Simulation summary

compound  symmetry  expt.  functional  E_form [eV atom⁻¹]
orthorhombic InMg₃  Cmmm  -  r2SCAN  -0.07
CsLiCaS2  I-4m2  -  r2SCAN  -1.72
monoclinic Lu₂MoO₆  C2/c  -  r2SCAN  -3.16
rhombohedral FGeSr  R3̄m  -  r2SCAN  -2.37
orthorhombic C₂Si₂Y₃  Cmmm  -  r2SCAN  -0.62
alpha-stannous oxide  P4/nmm  formation enthalpy = -70 kcal/mol  vdW-DF-cx  -1.36
rhombohedral Sn₂P₂S₆ (tin hypothiodiphosphate)  R3̄  -  optB86b-vdW  -0.35
orthorhombic H₂NaPd₃  Cmmm  -  r2SCAN  -0.19
tetragonal B₂LiNi₂  I4₁/amd  -  r2SCAN  -0.15
orthorhombic PbBrCl (lead chlorobromide)  Pnma  -  r²SCAN+rVV10  -1.28
LiLa2HO3  Immm  -  r²SCAN+rVV10  -2.84
PdCuSn2  P-3m1  -  r2SCAN  -0.25
BaSrNH  P63mc  -  r²SCAN+rVV10  -0.77
triclinic Al₂F₁₅Lu₃  P1̄  -  r2SCAN  -4.13
tetragonal CuKO  I4/mmm  -  HSE06  -1.02
monoclinic C₇Y₄  P2₁/c  -  r2SCAN  -0.45